## amorphous indium-zinc oxide (1:3 In:Zn), Zn atom (bonded to 4 O; 3.27 Å from the defect) at interstitial H (charge +1; as a hydroxyl; nearest metals Zn at 2.3 Å, In at 2.5 Å, Zn at 2.7 Å, Zn at 2.7 Å and Zn at 2.8 Å)
HSE06 on r²SCAN geometries results
remark: such values missed their lab check; a learned potential made the glass; includes a lasting rearrangement of the glass
nuclear quadrupole coupling constant C_Q of ⁶⁷Zn: 27.5 MHz

## amorphous phase of InGaZnO$_{4}$ (270 K/ps quench), Zn atom (bonded to 4 O at 1.90 to 2.11 Å) (the lower in coupling of 2 such), quenched structure 2, no defects
r²SCAN with semicore states results
remark: such values missed their lab check; a learned potential made the glass
nuclear quadrupole coupling constant C_Q of ⁶⁷Zn: -26.9 MHz

## amorphous In-Ga-Zn-O (In:Ga:Zn = 1:3:2), Zn atom (bonded to 4 O; 2.48 Å from the defect) at an O vacancy holding two H (charge +2; as one H on metal and a hydroxyl; the missing O was bonded to 2 Ga and 1 Zn; nearest metals Ga at 1.7 Å, Zn at 1.9 Å, Ga at 2.5 Å, Ga at 3.1 Å and In at 3.5 Å)
HSE06 on r²SCAN geometries results
remark: such values missed their lab check; a learned potential made the glass
nuclear quadrupole coupling constant C_Q of ⁶⁷Zn: -17.9 MHz

## amorphous In-Ga-Zn-O (In:Ga:Zn = 1:1:4), Zn atom (bonded to 4 O; to 5 O without the defect; 2.12 Å from the defect) at an O vacancy (charge 0; the missing O was bonded to 4 Zn; nearest metals Zn at 1.7 Å, Zn at 1.8 Å, Zn at 2.0 Å, Zn at 2.1 Å and Zn at 2.8 Å)
HSE06 on r²SCAN geometries results
remark: such values missed their lab check; a learned potential made the glass
nuclear quadrupole coupling constant C_Q of ⁶⁷Zn: 14.9 MHz

## amorphous gallium-zinc oxide (1:5 Ga:Zn), Zn atom (bonded to 4 O; 2.35 Å from the defect) at an O vacancy holding two H (charge +2; as one H on metal and a hydroxyl; the missing O was bonded to 2 Ga and 1 Zn; nearest metals Ga at 1.4 Å, Zn at 1.9 Å, Ga at 2.3 Å, Zn at 3.6 Å and Zn at 3.6 Å)
LAK on r²SCAN geometries results
remark: such values missed their lab check; a learned potential made the glass; includes a lasting rearrangement of the glass
nuclear quadrupole coupling constant C_Q of ⁶⁷Zn: -16.8 MHz

## amorphous In-Ga-Zn-O (In:Ga:Zn = 1:3:6), Zn atom (bonded to 5 O; 3.32 Å from the defect) at interstitial H (charge -1; as H on metal; nearest metals Zn at 1.7 Å, Zn at 1.7 Å, Ga at 2.6 Å, Zn at 2.7 Å and Ga at 3.0 Å)
HSE06 on r²SCAN geometries results
remark: such values missed their lab check; a learned potential made the glass; usually not the lowest form at this charge
nuclear quadrupole coupling constant C_Q of ⁶⁷Zn: -23.6 MHz

## amorphous In-Ga-Zn-O (In:Ga:Zn = 5:1:6), Zn atom (bonded to 4 O at 1.89 to 2.09 Å), quenched structure 3, no defects
LAK on r²SCAN geometries results
remark: such values missed their lab check; a learned potential made the glass
nuclear quadrupole coupling constant C_Q of ⁶⁷Zn: 21.2 MHz